{"compound": "CrTaB₄", "space_group": "P6/mmm, no. 191", "method": "HSE06 hybrid DFT", "net magnetization [μ_B/atom]": 0.43}
{"compound": "CsRbMnI6", "space_group": "F-43m", "method": "PET-OMat-S (machine-learned potential)", "bulk modulus [GPa]": 11}
{"compound": "Cu2MoSe4", "space_group": "P-42m", "method": "rev-vdW-DF2", "hole conductivity effective mass (directional harmonic mean) [m_0]": 0.671}
{"compound": "AgPt₉Mg₂", "space_group": "P4/mmm, no. 123", "system": "Sn dopant on a Mg site, 1 in 8", "method": "HSE06 hybrid DFT", "near-Fermi-level density of states (DOS, window half-width ≈ 0.4 eV) [states/eV per atom]": 0.620}
{"compound": "In₂K₂IBr₅", "space_group": "P1, no. 1", "method": "DFT (PBEsol)", "hole conductivity effective mass (directional harmonic mean) [m_0]": 0.768, "mixing enthalpy with respect to R3 KInI₃ and R3 KInBr₃ [meV/atom]": 4.135}
{"compound": "Mg2Pt9Sb", "space_group": "P4/mmm", "system": "neutral Mg vacancy, 24-atom cell", "method": "r2SCAN+SOC", "near-Fermi-level density of states (DOS, window half-width ≈ 0.4 eV) [states/eV per atom]": 0.674}
{"compound": "Sc4RhPd3", "space_group": "P4/mmm", "system": "In substituting for Pd (next to 6 Pd and 8 Sc), 1 in 12", "method": "TASK", "near-Fermi-level density of states (DOS, window half-width ≈ 0.4 eV) [states/eV per atom]": 0.567}
{"compound": "BaSrAg4Sn2S4Se4", "space_group": "P2", "method": "PET-OMAD-S (machine-learned potential)", "shear sound speed (polycrystalline) [km/s]": 1.624, "Debye characteristic temperature from elastic data [K]": 185.4}
{"compound": "CaPbO3", "space_group": "Pnma", "method": "r2SCAN+rVV10", "calculated electronic band gap [eV]": 1.25}
{"compound": "TaGe₂", "space_group": "P3₂12, no. 153", "system": "Si dopant on a Ge site, 1 in 18", "method": "HSE06 hybrid DFT", "near-Fermi-level density of states (DOS, window half-width ≈ 0.4 eV) [states/eV per atom]": 0.266}
{"compound": "KP₂BiS₆", "space_group": "P2₁, no. 4", "system": "neutral vacancy on the P sublattice (site 2 of 2), 40-atom cell", "method": "r2SCAN meta-GGA", "calculated highest occupied to lowest unoccupied eigenvalue gap [eV]": 0.895}
{"compound": "Sc₂S₂BrI", "system": "neutral vacancy on the Sc sublattice (next to 2 I and 4 S) in a sheet, 36-atom cell", "method": "HISS", "remark": "doubtful", "ionization energy [eV]": 7.26}
{"compound": "(110)-oriented AgAuZr₂ surface", "space_group": "P4mm, no. 99", "system": "4.9 Å film", "method": "HSE06 hybrid DFT", "near-Fermi-level density of states (DOS, window half-width ≈ 0.2 eV) [states/eV per atom]": 0.808}
{"compound": "(110)-oriented Ag₂ScY₃ surface", "space_group": "P4/mmm, no. 123", "system": "7.5 Å film", "method": "DFT (PBEsol)", "near-Fermi-level density of states (DOS, window half-width ≈ 0.2 eV) [states/eV per atom]": 1.300}
{"compound": "Nb5Si3", "space_group": "P63/mcm", "system": "Gd substituting for Nb (8-fold site), 1 in 20", "method": "r2SCAN meta-GGA", "near-Fermi-level density of states (DOS, window half-width ≈ 0.4 eV) [states/eV per atom]": 0.685, "spin polarization ratio near the Fermi energy [%]": -1.23, "total spin moment per cell [Bohr magnetons]": 8.155, "maximum spin magnetic moment on a single atom [Bohr magnetons]": 7.087}
{"compound": "(100)-oriented NiPt₄Fe₄ surface", "space_group": "I4/mmm, no. 139", "system": "8.1 Å film", "method": "r2SCAN meta-GGA", "E_vac − EF [eV]": 4.64}
{"compound": "Ni₃PtSr₂Sb₄", "space_group": "P-4m2, no. 115", "system": "neutral vacancy on the Sb sublattice (site 1 of 3), 30-atom cell, from the pure elements", "method": "optB88-vdW", "remark": "doubtful: it includes the strain energy of another functional's geometry", "formation energy E_f [eV]": 0.93}
{"compound": "Ni3GeSi", "system": "(11-20) film, about 8 Å thick (on the ordered crystal's own axes)", "method": "DFT (PBEsol)", "near-Fermi-level density of states (DOS, window half-width ≈ 0.2 eV) [states/eV per atom]": 0.527}
{"compound": "Hf3Nb2Mo3C4", "space_group": "P3m1", "system": "Ta substituting for Nb (next to 3 Hf, 3 Mo and 6 Nb), 25% Ta", "method": "r2SCAN+SOC", "near-Fermi-level density of states (DOS, window half-width ≈ 0.4 eV) [states/eV per atom]": 0.670}
{"compound": "ZnCd₃MgTe₅", "space_group": "R3m, no. 160", "method": "DFT (PBEsol)", "remark": "without LO-TO splitting", "ω_max(Γ) [cm^-1]": 268}
{"compound": "CdHg3Se2Te2", "space_group": "R3m", "method": "DFT (PBEsol)", "remark": "without LO-TO splitting", "ω_max(Γ) [cm^-1]": 168}
{"compound": "Al₂AsSb", "space_group": "C2/m, no. 12", "system": "Se dopant on a Sb site, 1 in 18", "method": "HSE12s", "near-Fermi-level density of states (DOS, window half-width ≈ 0.4 eV) [states/eV per atom]": 0.294}
{"compound": "(010)-oriented Sn₅MgTe₆ surface", "space_group": "C2/m, no. 12", "system": "13.2 Å film", "method": "vdW-DF3-opt1", "remark": "doubtful: it includes the strain energy of another functional's geometry", "surface energy [J m-2]": 0.43}
{"compound": "TiGeO4", "space_group": "I41md", "system": "neutral Ge vacancy, 48-atom cell", "method": "WC", "remark": "doubtful: the moment doesn't fit the electron count, so bands are partly filled on this k-mesh", "total spin moment per cell [Bohr magnetons]": 2.75, "maximum spin magnetic moment on a single atom [Bohr magnetons]": 0.701}